DFT results

Within DFT-PBEsol, Pca2₁ Hf₀.₅Zr₀.₅O₂ with 3.12% Ca on cation sites, compensated by vacancies on 1.56% of O sites ((001) layer under equibiaxial strain of +2%, one Zr₁₆Hf₁₅CaO₆₃ special quasi-random cell, domain-wall-free switching through Pbcm with oxygen displaced across the cation layers) (remark: not checked against measurements) is found to have a polarization switching barrier of 154.5 meV per formula unit, an E_reversed − E_initial (dopants fixed in place) of 0.6 meV per formula unit and a c-axis spontaneous polarization, half the polarization change on switching of 68.1 μC cm⁻². Within r2SCAN+rVV10, Gd-substituted wurtzite GaN (8.33% cation-site substitution) ((0001)-oriented film at +1% epitaxial strain, biaxial, one Ga₄₄Gd₄N₄₈ special quasirandom structure, uniform switching through the hexagonal layered (h-BN-type) phase) (remark: not checked against measurements) is found to have a polarization switching barrier of 467.6 meV per formula unit and an E_reversed − E_initial (dopants fixed in place) of 0.5 meV per formula unit. Within DFT (r2SCAN), polar orthorhombic (Pca21) ZrO₂ with Ce on 6.25% of the cation sites ((001) film under +1% biaxial strain, one quasirandom Zr₃₀Ce₂O₆₄ supercell, lowest of the unconstrained polarization-reversal paths found, 32 f.u. reversed) (remark: not checked against measurements) is found to have a polarization switching barrier of 31.4 meV per formula unit. polar orthorhombic (Pca21) Hf₀.₅Zr₀.₅O₂ with Ge on 6.25% of the cation sites ((001) film under +2% biaxial strain, one quasirandom Hf₁₅Zr₁₅Ge₂O₆₄ supercell, lowest of the unconstrained polarization-reversal paths found, 32 f.u. reversed) was studied in r2SCAN+rVV10 (remark: not checked against measurements; the path passes a structure below both polar states; its saddle is one of uniform reversal), where its polarization switching barrier equals 0.8 meV per formula unit. Be-substituted wurtzite ZnO (33.3% cation-site substitution) (stress-free, single Zn₃₂Be₁₆O₄₈ special quasirandom structure, lowest-barrier path found without constraints for polarization reversal in 48 formula units) was studied in HSE06 on r2SCAN+rVV10 geometries (remark: not checked against measurements), where its polarization switching barrier equals 45.7 meV per formula unit. Within HSE06 on r2SCAN+rVV10 geometries, polar Pca2₁ orthorhombic HfO₂ ((001) film at -2% in-plane biaxial strain, single-domain switching via the tetragonal structure) (remark: not checked against measurements) is found to have a polarization switching barrier of 81.9 meV per formula unit. Pca2₁ ZrO₂ with 3.12% Sr on cation sites, compensated by vacancies on 1.56% of O sites ((001) layer under equibiaxial strain of +2%, one Zr₃₁SrO₆₃ special quasi-random cell, domain-wall-free switching through Pbcm with oxygen displaced across the cation layers) was studied in DFT-PBEsol (remark: not checked against measurements), where its polarization switching barrier equals 138.2 meV per formula unit, its E_reversed − E_initial (dopants fixed in place) equals -0.1 meV per formula unit and its c-axis spontaneous polarization, half the polarization change on switching equals 67.7 μC cm⁻². Within DFT-PBEsol, polar orthorhombic (Pca21) HfO2 with Al on 6.25% of the cation sites and compensating vacancies on 1.56% of the O sites ((001) film at +1% biaxial strain, one quasi-random Hf30Al2O63 cell, uniform polarization reversal through the tetragonal structure) (remark: not checked against measurements; the tetragonal structure is no minimum here, so the path may pass by others) is found to have a polarization switching barrier of 42.3 meV per formula unit, an E_reversed − E_initial (dopants fixed in place) of 32.3 meV per formula unit and a c-axis spontaneous polarization, half the polarization change on switching of 41.6 μC cm⁻². Within HSE06 on r2SCAN+rVV10 geometries, Pca2₁ ZrO₂ with 6.25% Sm on cation sites, compensated by vacancies on 1.56% of O sites (no applied stress, Zr₃₀Sm₂O₆₃ quasirandom supercell (one configuration), homogeneous reversal via polar-spacer layer interchange) (remark: not checked against measurements) is found to have a polarization switching barrier of 32.9 meV per formula unit. Within DFT (LDA), Pca2₁ ZrO₂ with 6.25% Gd on cation sites, compensated by vacancies on 1.56% of O sites (no applied stress, Zr₃₀Gd₂O₆₃ quasirandom supercell (one configuration), homogeneous reversal via polar-spacer layer interchange) (remark: not checked against measurements) is found to have a polarization switching barrier of 16.8 meV per formula unit, an E_reversed − E_initial (dopants fixed in place) of 8.5 meV per formula unit and a c-axis spontaneous polarization, half the polarization change on switching of 49.6 μC cm⁻². Within DFT (LDA), wurtzite GaN alloyed with Ca and Ta at 25% and 12.5% of the cation sites, respectively (zero stress, single Ga₃₀Ca₁₂Ta₆N₄₈ SQS, homogeneous polarization switching via the nonpolar h-BN-like phase) (remark: not checked against measurements) is found to have a polarization switching barrier of 187.3 meV per formula unit, an E_reversed − E_initial (dopants fixed in place) of 11.2 meV per formula unit and a c-axis spontaneous polarization, half the polarization change on switching of 119.0 μC cm⁻². Within DFT (LDA), Lu-substituted wurtzite Ga₀.₇₅Sc₀.₂₅N (12.5% cation-site substitution) (stress-free, single Ga₃₀Sc₁₂Lu₆N₄₈ special quasirandom structure, lowest-barrier path found without constraints for polarization reversal in 48 formula units) (remark: not checked against measurements) is found to have a polarization switching barrier of 70.5 meV per formula unit. Within DFT-PBEsol, polar orthorhombic (Pca21) ZrO₂ with Y on 12.5% of the cation sites and Ta on 12.5% of the cation sites (no applied stress, one quasirandom Zr₂₄Y₄Ta₄O₆₄ supercell, single-domain homogeneous reversal by way of the T phase (P4_2/nmc)) (remark: not checked against measurements) is found to have a polarization switching barrier of 31.5 meV per formula unit, an E_reversed − E_initial (dopants fixed in place) of -1.4 meV per formula unit and a c-axis spontaneous polarization, half the polarization change on switching of 53.0 μC cm⁻². Y-substituted wurtzite Al₀.₇₅Sc₀.₂₅N (8.33% cation-site substitution) (zero stress, single Al₃₂Sc₁₂Y₄N₄₈ SQS, homogeneous polarization switching via the nonpolar h-BN-like phase) was studied in DFT (LDA) (remark: not checked against measurements), where its polarization switching barrier equals 84.1 meV per formula unit and its E_reversed − E_initial (dopants fixed in place) equals 13.7 meV per formula unit. Pca2₁ ZrO₂ with 3.12% Mg on cation sites, compensated by vacancies on 1.56% of O sites ((001) layer under equibiaxial strain of -3%, one Zr₃₁MgO₆₃ special quasi-random cell, domain-wall-free switching through Pbcm with oxygen displaced across the cation layers) was studied in HSE06 on r2SCAN+rVV10 geometries (remark: not checked against measurements), where its polarization switching barrier equals 111.3 meV per formula unit. Within DFT (LDA), polar orthorhombic (Pca21) Hf0.5Zr0.5O2 with Ti on 12.5% of the cation sites (stress-free, one quasi-random Hf14Zr14Ti4O64 cell, uniform polarization reversal with the polar and spacer layers swapping roles) (remark: not checked against measurements; another path to the same state is lower) is found to have a polarization switching barrier of 103.5 meV per formula unit. Within r2SCAN+rVV10, wurtzite AlN alloyed with Ca and Si at 8.33% and 8.33% of the cation sites, respectively ((0001)-oriented film at -2% epitaxial strain, biaxial, one Al₄₀Ca₄Si₄N₄₈ special quasirandom structure, uniform switching through the hexagonal layered (h-BN-type) phase) (remark: not checked against measurements) is found to have a polarization switching barrier of 630.7 meV per formula unit, an E_reversed − E_initial (dopants fixed in place) of 1.2 meV per formula unit and a c-axis spontaneous polarization, half the polarization change on switching of 142.3 μC cm⁻². Within DFT (LDA), wurtzite AlN with B on 8.33% of the cation sites, with the dopants filling adjacent basal planes in turn (stress-free, Al44B4N48 cell, lowest unconstrained path found for polarization reversal in 48 formula units) (remark: not checked against measurements) is found to have a polarization switching barrier of 93.5 meV per formula unit. Within DFT (r2SCAN), polar orthorhombic (Pca21) HfO₂ with Y on 6.25% of the cation sites and Ta on 6.25% of the cation sites (stress-free, single Hf₂₈Y₂Ta₂O₆₄ special quasirandom structure, lowest-barrier path found without constraints for polarization reversal in 32 formula units) (remark: not checked against measurements) is found to have a polarization switching barrier of 60.8 meV per formula unit. polar orthorhombic (Pca21) HfO2 with Sc on 3.12% of the cation sites and F on 1.56% of the anion sites (stress-free, one quasi-random Hf31ScO63F cell, lowest unconstrained path found for polarization reversal in 32 formula units) was studied in DFT (r2SCAN) (remark: not checked against measurements), where its polarization switching barrier equals 63.3 meV per formula unit. Pca2₁ ZrO₂ with 6.25% Pb on cation sites, compensated by vacancies on 3.12% of O sites (stress-free, single Zr₃₀Pb₂O₆₂ special quasirandom structure, lowest-barrier path found without constraints for polarization reversal in 32 formula units) was studied in DFT (LDA) (remark: not checked against measurements), where its polarization switching barrier equals 25.8 meV per formula unit. Pca2₁ HfO₂ with 6.25% Gd on cation sites, compensated by vacancies on 1.56% of O sites (no applied stress, one quasirandom Hf₃₀Gd₂O₆₃ supercell, single-domain homogeneous reversal by way of the T phase (P4_2/nmc)) was studied in DFT (r2SCAN) (remark: not checked against measurements; the tetragonal structure is distorted), where its polarization switching barrier equals 68.7 meV per formula unit, its E_reversed − E_initial (dopants fixed in place) equals 23.2 meV per formula unit and its c-axis spontaneous polarization, half the polarization change on switching equals 47.3 μC cm⁻². Within HSE06 on r2SCAN+rVV10 geometries, Sc-substituted wurtzite GaN (8.33% cation-site substitution) ((0001) film under -2% biaxial strain, one quasirandom Ga₄₄Sc₄N₄₈ supercell, lowest of the unconstrained polarization-reversal paths found, 48 f.u. reversed) (remark: not checked against measurements) is found to have a polarization switching barrier of 110.2 meV per formula unit. Within DFT-PBEsol, Hf,C-codoped wurtzite Al₀.₇₅Sc₀.₂₅N with 8.33% of the cation sites occupied by Hf and 8.33% of the anion sites by C (stress-free, single Al₃₂Sc₁₂Hf₄C₄N₄₄ special quasirandom structure, lowest-barrier path found without constraints for polarization reversal in 48 formula units) (remark: not checked against measurements) is found to have a polarization switching barrier of 54.0 meV per formula unit.